Calculated properties

PBEsol+D3 predicts that the (010) surface of KNO3 phase IV (Pnma) (10.6 Å film) has an electron affinity of 3.6 eV.
DFT-PBEsol gives InGa4As3Sb2 (Cm) a formation energy of -0.2 eV per atom.
DFT-PBE gives the (100) surface of TaNbO5 (Pmn21) (7.7 Å film) a computed band gap of 2.4 eV.
DFT-PBEsol predicts that Sn substituting for In in AuAgIn (F-43m) (1 in 8) has a lattice constant a of 6.369 Å, a mean distance from the doped site to its 4 nearest neighbours of 2.741 Å and a change in volume per atom of 0.004 %.
DFT-PBEsol predicts that HfZrCN (P4/mmm) has a lattice constant a of 3.244 Å and a lattice constant c of 4.578 Å.
DFT (LDA) predicts that Sn2Ge2SeTe3 (Pm) (remark: doubtful: it includes the strain energy of another functional's geometry) has a formation energy of -0.2 eV per atom.
DFT-PBEsol gives orthorhombic CoPd2Ni (#47) a density of states within about 0.2 eV of the Fermi level of 1.188 states/eV per atom, a mean Fermi velocity of 2.819 10⁵ m/s, a spin polarisation near the Fermi level of -72.10 % and a largest spin moment on one atom of 2.036 μB.
DFT-PBEsol gives trigonal GeSiC (#156) a density of states within about 0.2 eV of the Fermi level of 0.210 states/eV per atom.
DFT-r2SCAN gives monoclinic Sc2TaNbO8 (#5) a volume of 11 Å³ per atom.
MACE-MPA-0+D3(BJ) (machine-learned potential) predicts that monoclinic HfZrS2Se2 (#8) has a volume of 23 Å³ per atom.
vdW-DF-cx predicts that NaCl-type calcium sulphide has a longitudinal speed of sound in a polycrystal of 6.700 km/s, a transverse speed of sound in a polycrystal of 4.031 km/s and an elastic Debye temperature of 468.4 K.
DFT-r2SCAN predicts that a neutral N interstitial (N_i) in rhombohedral Au5CuSn6 (#148) (supercell size: 24 atoms, reference: pure elements) has a formation energy of 1.7 eV.